Computed values

crystal, space group, case, theory, result
LaOs₂Ge₂, "I4/mmm, No. 139", using the PuOs₂Ge₂ cell parameters, DFT (LDA), density of electronic states g(E) within roughly 0.2 eV on either side of the Fermi level 0.503 states/eV per atom
La3NiAl3Ge2, P-62m, -, BLYP, density of electronic states g(E) within roughly 0.2 eV on either side of the Fermi level 0.561 states/eV per atom
germanium carbide, "Imm2, No. 44", -, r2SCAN+rVV10, density of electronic states g(E) within roughly 0.2 eV on either side of the Fermi level 0.203 states/eV per atom
TiMo₄Ru, "C2/m, No. 12", -, DFT-PBEsol, density of electronic states g(E) within roughly 0.2 eV on either side of the Fermi level 0.778 states/eV per atom
TaSi3C4, Amm2, at 12 GPa, GFN1-xTB (tight binding), density of electronic states g(E) within roughly 0.2 eV on either side of the Fermi level 0.498 states/eV per atom
Fe₃CoNi₂, "C2/m, No. 12", -, DFT-PBEsol, density of electronic states g(E) within roughly 0.2 eV on either side of the Fermi level 1.021 states/eV per atom; spin polarization ratio near the Fermi energy -28.69 %; arithmetic mean of the Voigt and Reuss shear moduli 86.05 GPa; isotropic Young's modulus in the Voigt–Reuss–Hill (VRH) scheme 224.6 GPa; maximum local spin moment 2.545 μ_B; Poisson's ratio (Voigt–Reuss–Hill average) 0.305
FeCo₈, "I4/mmm, No. 139", "ε_[100] = +2%, uniaxial", DFT-PBEsol, density of electronic states g(E) within roughly 0.2 eV on either side of the Fermi level 1.058 states/eV per atom; spin polarization ratio near the Fermi energy -69.83 %; maximum local spin moment 2.560 μ_B; E_strain 3.427 meV atom⁻¹; uniaxial stress (tension positive) 5.107 GPa
BaRuAs, P4/nmm, -, rVV10, density of electronic states g(E) within roughly 0.2 eV on either side of the Fermi level 0.757 states/eV per atom; arithmetic mean of the Voigt and Reuss shear moduli 19.65 GPa; isotropic Young's modulus in the Voigt–Reuss–Hill (VRH) scheme 48.82 GPa; C11 93.40 GPa; C12 24.50 GPa; C13 16.46 GPa
Pd₃FePt₄, "P4/mmm, No. 123", using the Mn₃FePt₄ cell parameters, OFR2, density of electronic states g(E) within roughly 0.2 eV on either side of the Fermi level 1.286 states/eV per atom; spin polarization ratio near the Fermi energy -9.40 %; maximum local spin moment 3.166 μ_B
Ni₄AuIn, "C2/m, No. 12", -, DFT-PBEsol, density of electronic states g(E) within roughly 0.2 eV on either side of the Fermi level 1.238 states/eV per atom
Ba2Fe2OSe2F2, I4/mmm, -, OFR2, density of electronic states g(E) within roughly 0.2 eV on either side of the Fermi level 0.334 states/eV per atom; spin polarization ratio near the Fermi energy -62.41 %; maximum local spin moment 3.470 μ_B
Ca₂TiRh₃, "R3̄m, No. 166", ε_biax = +2.4% in the (112̄0) plane, DFT-r2SCAN, density of electronic states g(E) within roughly 0.2 eV on either side of the Fermi level 0.804 states/eV per atom; E_strain 12.14 meV atom⁻¹; average in-plane stress (σxx + σyy)/2 (tensile > 0) 4.453 GPa